First-principles data

PET-MAD corrected by r2SCAN predicts that rhombohedral Ba<sub>3</sub>Y<sub>4</sub>O<sub>9</sub> (R32) (temperature: 1200) has a mean linear thermal expansion from 300 K to 1200 K in dynamics under a potential corrected by DFT of 11.5 10⁻⁶/K and a size of the mean linear thermal expansion from 300 to 1200 K of 11.5 10⁻⁶/K.
PET-MAD corrected by r2SCAN gives tetragonal TiSi<sub>5</sub>O<sub>12</sub> (I-4) (temperature: 1200) a mean linear thermal expansion from 300 K to 1200 K in dynamics under a potential corrected by DFT of -3.3 10⁻⁶/K, a largest less least expansion among the cell's axes, from 300 K to 1200 K, in dynamics under a potential corrected by DFT of 0.5 10⁻⁶/K and a size of the mean linear thermal expansion from 300 to 1200 K of 3.3 10⁻⁶/K.
PET-MAD corrected by r2SCAN predicts that TaBO4 (I41/amd) (temperature: 1200) has a mean linear thermal expansion from 300 K to 1200 K in dynamics under a potential corrected by DFT of 6.2 10⁻⁶/K, a largest less least expansion among the cell's axes, from 300 K to 1200 K, in dynamics under a potential corrected by DFT of 1.3 10⁻⁶/K and a size of the mean linear thermal expansion from 300 to 1200 K of 6.2 10⁻⁶/K.
PET-MAD corrected by r2SCAN gives monoclinic CuTaO<sub>3</sub> (C2/m) a mean linear thermal expansion from 300 K to 1200 K in dynamics under a potential corrected by DFT of 6.1 10⁻⁶/K, a size of the mean linear thermal expansion from 300 to 1200 K of 6.1 10⁻⁶/K and a largest less least expansion among the cell's axes, from 300 K to 1200 K, in dynamics under a potential corrected by DFT of 15.9 10⁻⁶/K.